Simulation summary

tetragonal SbGaP2 (P-4m2) | revPBE | DOS near EF (about ±0.2 eV) 0.406 states/eV per atom | average vF 4.855 10⁵ m/s
monoclinic AuAlI4 (C2/m), 3 GPa | PBE | computed electronic band gap 0.81 eV
8H-zinc sulphide, -1% uniaxial deformation along [0001] | Stillinger-Weber (force field) | total energy per atom referenced to zero strain 0.412 meV per atom | applied uniaxial stress (σ > 0 for tension) -0.736 GPa
hexagonal sodium antimonide (P63/mmc) | r2SCAN | unit cell dimension a 5.320 angstrom | cell length c 9.473 angstrom | mass density 2.728 g/cm^3 | ⟨dNN⟩ 3.111 angstrom | minimum distance from Sb to its nearest neighbors 3.072 angstrom | longest Sb–neighbour distance in the first coordination sphere 3.457 angstrom [measured: a = 5.355, c = 9.496 Å (Na3As type), density = 2.67 g/cm³ (hexagonal, calculated from crystal structure)]